formula & space group & theory & result \\
\hline
MgV4O10 & P-1 & r²SCAN+U & mean free path at which the normalized cumulative κ$_{ph}$ reaches 0.5 at 300 K in r²SCAN+U BTE calculations 48.3 nm; four-phonon contribution to the total scattering rate of heat-carrying phonons at 300 K (BTE, r2SCAN+U) 5.0 % \\
monoclinic Cu$_{2}$NiO$_{4}$ & C2/c, No. 15 & r²SCAN+U & mean free path at which the normalized cumulative κ$_{ph}$ reaches 0.5 at 300 K in r²SCAN+U BTE calculations 45.1 nm; four-phonon contribution to the total scattering rate of heat-carrying phonons at 300 K (BTE, r2SCAN+U) 10.0 % \\
MnGa2O4 & Imma & r²SCAN+U & mean free path at which the normalized cumulative κ$_{ph}$ reaches 0.5 at 300 K in r²SCAN+U BTE calculations 124.1 nm; four-phonon contribution to the total scattering rate of heat-carrying phonons at 300 K (BTE, r2SCAN+U) 4.9 %; κ$_{L}$/κ$_{L}$,bulk for 50 nm grains at 300 K (r2SCAN+U) 38.6 % \\
Li4CrSbO6 & C2 & r²SCAN+U & mean free path at which the normalized cumulative κ$_{ph}$ reaches 0.5 at 300 K in r²SCAN+U BTE calculations 26.0 nm; four-phonon contribution to the total scattering rate of heat-carrying phonons at 300 K (BTE, r2SCAN+U) 17.6 % \\